First-principles data

When a Zn vacancy near the interface of amorphous Al2O3 on ZnO(11-20) (located in ZnO, interface 1 at a distance of 2.3 Å) is calculated with TASK (remark: one site in one model; a metastable level in HSE06; the same calculation in HSE06 missed its lab check), the transition level above valence band of ZnO (+1/0) is 0.31 eV.